- tetragonal iridium dioxide (P4₂/mnm, no. 136), vacancy-mediated Rh diffusion, Ir-site substitutional–vacancy pair, vacancy also on the Ir site: optB86b-vdW on r2SCAN geometries (remark: not checked against measurements) solute–vacancy binding energy (positive = attractive) 0.01 eV
- cubic titanium mononitride (Fm3̄m, no. 225), vacancy-mediated Sb diffusion, Ti-site substitutional–vacancy pair, vacancy also on the Ti site: RPBE on r2SCAN geometries (remark: not checked against measurements) solute–vacancy binding energy (positive = attractive) 0.34 eV
- hexagonal niobium diboride (P6/mmm, no. 191), vacancy-mediated Ir diffusion, Nb-site substitutional–vacancy pair, vacancy also on the Nb site: optB86b-vdW on r2SCAN geometries (remark: not checked against measurements) solute–vacancy binding energy (positive = attractive) 0.19 eV
- orthorhombic rhodium silicide (Pnma, no. 62), vacancy-mediated Ga diffusion, Si-substitutional, in a pair with V_Si, axes chosen so that c > a > b: optB86b-vdW on r2SCAN geometries (remark: not checked against measurements) solute–vacancy binding energy (positive = attractive) 0.09 eV
- tetragonal Al₃Ru₂ (I4/mmm, no. 139), vacancy-mediated Sb diffusion, starting from an Sb_Ru–V_Ru pair, whose minimum-energy arrangement puts Sb on the Al sublattice: r²SCAN (remark: not checked against measurements; the host rearranges differently round the pair and the lone vacancy) solute–vacancy binding energy (positive = attractive) 0.93 eV
- cubic nickel disilicide (Fm3̄m, no. 225), vacancy-mediated Mo diffusion, Ni-site substitutional–vacancy pair, vacancy also on the Ni site: r²SCAN (remark: not checked against measurements) solute–vacancy binding energy (positive = attractive) 0.18 eV
- TiB2 (P6/mmm), Hf migration by the vacancy mechanism, on Ti's site, paired with a vacancy of Ti: r²SCAN (remark: not checked against measurements; may not be converged with the cell's size) solute–vacancy binding energy (positive = attractive) 0.04 eV
- cubic ruthenium monosilicide (Pm3̄m, no. 221), vacancy-mediated Co diffusion, Ru-site substitutional–vacancy pair, vacancy also on the Ru site: r²SCAN (remark: not checked against measurements) solute–vacancy binding energy (positive = attractive) 0.18 eV
- cubic niobium monocarbide (Fm3̄m, no. 225), vacancy-mediated Be diffusion, C-site substitutional–vacancy pair, vacancy also on the C site: PBEsol on r2SCAN geometries (remark: not checked against measurements; the ideal crystal is unstable in this method) solute–vacancy binding energy (positive = attractive) -0.15 eV
- cubic TiRu (Pm3̄m, no. 221), vacancy-mediated Cr diffusion, Ru-site substitutional–vacancy pair, vacancy also on the Ru site: optB86b-vdW on r2SCAN geometries (remark: not checked against measurements) solute–vacancy binding energy (positive = attractive) -0.08 eV
- cubic rhodium aluminide (Pm3̄m, no. 221), vacancy-mediated Cd diffusion, Rh-site substitutional–vacancy pair, vacancy also on the Rh site: optB86b-vdW on r2SCAN geometries (remark: not checked against measurements; may not be converged with the cell's size) solute–vacancy binding energy (positive = attractive) 0.22 eV
- cubic AlOs (Pm3̄m, no. 221), vacancy-mediated Zr diffusion, Al-site substitutional–vacancy pair, vacancy also on the Al site: PBEsol on r2SCAN geometries (remark: not checked against measurements; in the lowest pair an atom of Os has filled the Al vacancy and left its own site empty) solute–vacancy binding energy (positive = attractive) 0.25 eV
- hexagonal tantalum diboride (P6/mmm, no. 191), vacancy-mediated Zn diffusion, Ta-site substitutional–vacancy pair, vacancy also on the Ta site: r²SCAN (remark: not checked against measurements; the ideal crystal is unstable in this method) solute–vacancy binding energy (positive = attractive) 0.10 eV
- ZrSi2 (Cmcm), Cd migration by the vacancy mechanism, on Si's site, paired with a vacancy of Si, axes c < a < b: r²SCAN (remark: not checked against measurements) solute–vacancy binding energy (positive = attractive) -0.15 eV
- cubic purple gold (Fm3̄m, no. 225), vacancy-mediated Cu diffusion, Al-site substitutional–vacancy pair, vacancy also on the Al site: RPBE on r2SCAN geometries (remark: not checked against measurements) solute–vacancy binding energy (positive = attractive) 0.05 eV
- Mo3Al (Pm-3n), Nb migration by the vacancy mechanism, on Mo's site, paired with a vacancy of Mo: r²SCAN (remark: not checked against measurements) solute–vacancy binding energy (positive = attractive) 0.17 eV
- trigonal Al₃Ni₂ (P3̄m1, no. 164), vacancy-mediated Na diffusion, Al-site substitutional–vacancy pair, vacancy also on the Al site: optB86b-vdW on r2SCAN geometries (remark: not checked against measurements; the host rearranges differently round the pair and the lone vacancy) solute–vacancy binding energy (positive = attractive) 1.26 eV
- hexagonal tantalum mononitride (P6̄2m, no. 189), vacancy-mediated La diffusion, Ta-site substitutional–vacancy pair, vacancy also on the Ta site: optB86b-vdW on r2SCAN geometries (remark: not checked against measurements; may not be converged with the cell's size; a structure wasn't relaxed in its final electronic state) solute–vacancy binding energy (positive = attractive) 0.56 eV
- TiTaN2 (I41/amd), Zn migration by the vacancy mechanism, an ordered alloy, on N's site, paired with a vacancy of N: r²SCAN (remark: not checked against measurements) solute–vacancy binding energy (positive = attractive) 0.32 eV
- cubic AlSc (Pm3̄m, no. 221), vacancy-mediated Ir diffusion, Al-site substitutional–vacancy pair, vacancy also on the Al site: PBEsol on r2SCAN geometries (remark: not checked against measurements) solute–vacancy binding energy (positive = attractive) 0.31 eV
- VN (P-6m2), Ge migration by the vacancy mechanism, on N's site, paired with a vacancy of N: RPBE on r2SCAN geometries (remark: not checked against measurements; a structure wasn't relaxed in its final electronic state) solute–vacancy binding energy (positive = attractive) 0.51 eV
- HfN (Fm-3m), Mg migration by the vacancy mechanism, on Hf's site, paired with a vacancy of Hf: PBEsol on r2SCAN geometries (remark: not checked against measurements) solute–vacancy binding energy (positive = attractive) 0.02 eV
- cubic trimolybdenum silicide (Pm3̄n, no. 223), vacancy-mediated Mn diffusion, Mo-site substitutional–vacancy pair, vacancy also on the Mo site: optB86b-vdW on r2SCAN geometries (remark: not checked against measurements) solute–vacancy binding energy (positive = attractive) -0.12 eV
- Ti2CN (I41/amd), Mg migration by the vacancy mechanism, an ordered alloy, on Ti's site, paired with a vacancy of Ti: RPBE on r2SCAN geometries (remark: not checked against measurements) solute–vacancy binding energy (positive = attractive) -0.06 eV
- WC (P-6m2), Ti migration by the vacancy mechanism, on W's site, paired with a vacancy of W: RPBE on r2SCAN geometries (remark: not checked against measurements; may not be converged with the cell's size) solute–vacancy binding energy (positive = attractive) 0.41 eV
- cubic tantalum monocarbide (Fm3̄m, no. 225), vacancy-mediated Ca diffusion, Ta-site substitutional–vacancy pair, vacancy also on the Ta site: r²SCAN (remark: not checked against measurements) solute–vacancy binding energy (positive = attractive) -0.11 eV
- W2C (P-31m), Cd migration by the vacancy mechanism, on W's site, paired with a vacancy of W: r²SCAN (remark: not checked against measurements) solute–vacancy binding energy (positive = attractive) 0.47 eV
- cubic ruthenium aluminide (Pm3̄m, no. 221), vacancy-mediated K diffusion, Al-site substitutional–vacancy pair, vacancy also on the Al site: r²SCAN (remark: not checked against measurements; a structure wasn't relaxed in its final electronic state; the vacancy wasn't relaxed in its final electronic state; in the lowest pair an atom of Ru has filled the Al vacancy and left its own site empty) solute–vacancy binding energy (positive = attractive) 1.73 eV
- trigonal tantalum hemicarbide (P3̄m1, no. 164), vacancy-mediated Pt diffusion, Ta-site substitutional–vacancy pair, vacancy also on the Ta site: optB86b-vdW on r2SCAN geometries (remark: not checked against measurements; the host rearranges differently round the pair and the lone vacancy) solute–vacancy binding energy (positive = attractive) 1.08 eV
- cubic nickel monoaluminide (Pm3̄m, no. 221), vacancy-mediated Ca diffusion, starting from an Ca_Ni–V_Ni pair, whose minimum-energy arrangement puts Ca on the Al sublattice: RPBE on r2SCAN geometries (remark: not checked against measurements; may not be converged with the cell's size; the host rearranges differently round the pair and the lone vacancy) solute–vacancy binding energy (positive = attractive) 0.21 eV
- orthorhombic titanium monosilicide (Pnma, no. 62), vacancy-mediated Au diffusion, on the Ti site, paired with a V_Ti, axes b < c < a: RPBE on r2SCAN geometries (remark: not checked against measurements) solute–vacancy binding energy (positive = attractive) 0.49 eV
- trigonal divanadium nitride (P3̄1m, no. 162), vacancy-mediated Ag diffusion, replacing vanadium, with a vanadium-site vacancy as its partner: optB86b-vdW on r2SCAN geometries (remark: not checked against measurements) solute–vacancy binding energy (positive = attractive) 0.56 eV